With DFT-r2SCAN, we obtain for Y6Pt2Se3S [C2/m] an Y 4d partial density of states at the Fermi level per eV per Y atom of 0.71, a Pt 5d partial density of states at the Fermi level per eV per Pt atom of 0.091, a Se 4p partial density of states at the Fermi level per eV per Se atom of 0.091 and a S 3p partial density of states at the Fermi level per eV per S atom of 0.047.

Calculations on Hf2ZrZn [P4/mmm, tetragonal] with DFT-r2SCAN yield a Hf 5d partial density of states at the Fermi level per eV per Hf atom of 1.08, a Zr 4d partial density of states at the Fermi level per eV per Zr atom of 0.74 and a Zn 3d partial density of states at the Fermi level per eV per Zn atom of 0.015.

Calculations on Na4V2(PO4)3 [Cc] with r²SCAN+U yield a V 3d partial density of states at the Fermi level per eV per V atom of 2.43, a P 3p partial density of states at the Fermi level per eV per P atom of 0.011 and an O 2p partial density of states at the Fermi level per eV per O atom of 0.059.

With DFT-r2SCAN, we obtain for La3Ga3Al8 [Immm] a La 5d partial density of states at the Fermi level per eV per La atom of 0.33, a La 4f partial density of states at the Fermi level per eV per La atom of 0.11, a Ga 4s partial density of states at the Fermi level per eV per Ga atom of 0.088, a Ga 4p partial density of states at the Fermi level per eV per Ga atom of 0.18 and an Al 3p partial density of states at the Fermi level per eV per Al atom of 0.17.

With DFT-r2SCAN, we obtain for La2InSn2 [P4/mbm, tetragonal] a La 5d partial density of states at the Fermi level per eV per La atom of 0.66, a La 4f partial density of states at the Fermi level per eV per La atom of 0.092, an In 5s partial density of states at the Fermi level per eV per In atom of 0.26, an In 5p partial density of states at the Fermi level per eV per In atom of 0.25, a Sn 5s partial density of states at the Fermi level per eV per Sn atom of 0.047 and a Sn 5p partial density of states at the Fermi level per eV per Sn atom of 0.27.

Calculations on TiVW [P4/nmm, tetragonal] with DFT-r2SCAN yield a Ti 3d partial density of states at the Fermi level per eV per Ti atom of 0.97, a V 3d partial density of states at the Fermi level per eV per V atom of 1.22 and a W 5d partial density of states at the Fermi level per eV per W atom of 0.70.

With DFT-r2SCAN, we obtain for MnFeB2 [Pmn21] a Mn 3d partial density of states at the Fermi level per eV per Mn atom of 0.64, a Fe 3d partial density of states at the Fermi level per eV per Fe atom of 0.75 and a B 2p partial density of states at the Fermi level per eV per B atom of 0.11.

With r²SCAN+rVV10, we obtain for SrCaRu [C2/m, monoclinic] a Sr 4d partial density of states at the Fermi level per eV per Sr atom of 0.55, a Ca 3d partial density of states at the Fermi level per eV per Ca atom of 0.39 and a Ru 4d partial density of states at the Fermi level per eV per Ru atom of 0.82.